First-principles data

Within hybrid DFT (HSE06), a pair made of a B dopant on a Ga site and a Fe dopant on a Ga site in alpha-GaN (net magnetization 5 μB (q = 0), 4 μB (q = -1)) (remark: such values missed their lab check) is found to have a PL FWHM (0 K, hole capture, initial charge -1) of 0.45 eV.
Within optB88-vdW//rev-vdW-DF2, the elementary step HCOOH* → HCOO* + H* on Rh(211) precovered with 1.7 cyclopentadienyl groups per nm² (slab area 1.78 × 10⁻¹⁴ cm² per cell) (remark: the same calculation in rev-vdW-DF2 missed its lab check on clean surfaces' barriers; the search may have missed a lower arrangement of the layer; the clean surface's cell may differ in width) is found to have a TS energy shift, covered minus clean surface, gas-referenced of -0.11 eV.
Within r2SCAN+rVV10//rev-vdW-DF2, gaseous Cd2(C12H28NP2Se2)2(Me)2 in the saturated vapor over solid Cd2(C12H28NP2Se2)2(Me)2 (C12H28NP2Se2 has SMILES CC(C)P(=[Se])(N=P([Se-])(C(C)C)C(C)C)C(C)C) (molecular crystal, SG P-1, 1 f.u./primitive cell) (remark: the same calculation in rev-vdW-DF2 missed its lab check on differences between like compounds; melting and decomposition are ignored) is found to have a gas-phase mole fraction at the 1 Torr saturation temperature of 1.6e-07.
Within PBE0-D3(BJ) on r2SCAN+rVV10 geometries, the reaction P-O + HBr → P-Br + H-O of one molecule with one P-O bond in borophosphosilicate glass with three B and two P to 14 Si (modelled as Si28B6P4O75) (at one 1.56 Å bond picked as typical, with the attacked P bonded to 4 O, and the leaving O to 1 P and 1 Si at an angle of 138° to the bond) (remark: not checked against measurements; the glass is a bond-switching model) is found to have an energy of the unreacted molecule adjacent to the bond vs. the isolated molecule and guest-free glass of -0.53 eV.